Calculated properties

compound; space group; theory; formation energy in the random phase approximation [eV atom⁻¹]; cohesive energy E_coh from ACFDT-RPA [eV atom⁻¹]
H6 Ir1 Y1; R-3m, No. 166; the RPA on formation and cohesion (on PBE's orbitals); -0.43; 3.56